We ran ωB97X-D3(BJ) on the homogeneous gas reaction MoO₂Br₂ + H₂ → Mo(OH)₂Br₂ (addition route) and found that its activation entropy ΔS‡ at 298 K and 1 bar for the singlet pathway from isolated reactants is -126.8 J/(mol K) and its change in zero-point energy on going from the free reactants to the singlet transition state is 7.9 kJ mol⁻¹.

When the bcc Mo(110) / 1 atomic plane of bcc Ta(110) / bcc Mo(110) junction (stacking listed from the bottom, up to 3.1% strain, close-packed rows aligned) is calculated with DFT-r2SCAN (remark: this method missed its lab check; an idealized interface), the work of adhesion W_ad at the Ta/upper Mo interface is 6.09 J/m^2.

When D023 ZrAl₃ (space group I4/mmm) (top-surface normal (001), J ∥ [100], single crystal, specularity parameter 0, D0_23 type) is calculated with r2SCAN + a Boltzmann size-effect model (remark: not checked against measurements; its bulk resistivity comes from a calculation that missed its lab check), the electrical resistivity at T = 295 K for a square cross-section interconnect line with 5 nm width is 40.0 uOhm cm, the electrical resistivity at T = 295 K for a square cross-section interconnect line with 10 nm width is 24.1 uOhm cm and the electrical resistivity at T = 295 K for a square cross-section interconnect line with 20 nm width is 16.0 uOhm cm.

We ran DFT-r2SCAN on an O atom (bonded to 1 Ga and 2 Zn; 3.91 Å from the defect) at interstitial H (charge -1; as a hydroxyl; nearest metals Zn at 2.6 Å, Zn at 2.6 Å, In at 2.7 Å, Ga at 2.8 Å and Ga at 3.1 Å) in a-InGaZnO₄ (low density, 4.75 g/cc) (remark: such values missed their lab check; a learned potential made the glass; metals trap two of the electrons, and in HSE06 such forms are almost never as stable as charge +1) and found that its oxygen-17 quadrupolar coupling C_Q is 4.41 MHz and its asymmetry parameter η of the electric field gradient tensor is 0.71.